Calculated properties

crystal & symmetry & functional & theoretical band gap [eV] \\
\hline
CsNa2TcO4 & I-42m & r2SCAN & 1.48 \\
YbSbI6 & C2 & HSE06 & 0.89 \\
HgGeAsBr & P3m1 & HSE06 & 1.78 \\
monoclinic NaUVO$_5$ & C2/c, monoclinic & HSE06 & 2.07 \\
monoclinic Rb$_3$NaCu$_2$Cl$_8$ & C2/m, monoclinic & HSE06 & 2.33 \\
HfP2S7 & Fddd & HSE06 & 2.68 \\
Na3Ac3US8 & R-3m & HSE06 & 2.69 \\
orthorhombic SrSn$_2$O$_3$ & Pcca, orthorhombic & HSE06 & 2.76 \\
monoclinic Sr$_7$Mn$_4$O$_{12}$ & P2$_1$/c, monoclinic & HSE06 & 2.81 \\
tetragonal Cs$_2$NpBr$_2$Cl$_4$ & I4/mmm, tetragonal & HSE06 & 3.44 \\
Mg2ScUN4 & P2/m & r2SCAN & 1.10 \\
monoclinic Ca$_2$GaGeP & P2$_1$/m, monoclinic & HSE06 & 0.33 \\
Rb2Hg(CN)4 & Fd-3m & HSE06 & 7.44 \\
double perovskite Ca$_2$CoTeO$_6$ & - & HSE06 & 3.61 \\
monoclinic La$_4$Al$_2$O$_9$ & P2$_1$/c, monoclinic & HSE06 & 5.84 \\
Sr2CuFeO3S & P4/nmm & HSE06 & 2.45 \\